DFT results

formula; space group; case; method; remark; surface energy γ [J m⁻²]
InSn2Bi intermetallic; No. 122; (114) face; r2SCAN+rVV10; -; 0.6
calcium lutetium bismuth oxide (CaLu7Bi8O32); No. 1; (1-31) face; DFT-r2SCAN; -; 0.9
NiCaSi2O6 clinopyroxene; -; (010) face; r2SCAN+U; -; 1.1
Sn16TeS31; R3m; (01-12) surface; DFT-r2SCAN; -; 0.4
CdCaSi2P4; No. 82; (100) face; r2SCAN+rVV10; -; 0.9
kesterite SnBeCu2Se4; -; (101) face; DFT-r2SCAN; -; 0.4
BaIrIn2 intermetallic; No. 63; (041) face; DFT-r2SCAN; -; 0.8
mercury beryllium telluride (Hg3BeTe4); No. 121; (102) face; r2SCAN+rVV10; -; 0.3
calcium magnesium platinum phosphide (CaMgPt2P2); No. 164; (101) face; DFT-r2SCAN; -; 0.8
In3GeO6; No. 148; (0001) face, another cut; DFT-r2SCAN; may be polar; 0.7
V6CN2; No. 162; (10-11) face; DFT-r2SCAN; -; 2.9
W2B3; Cmcm; (131) surface; DFT-r2SCAN; -; 1.3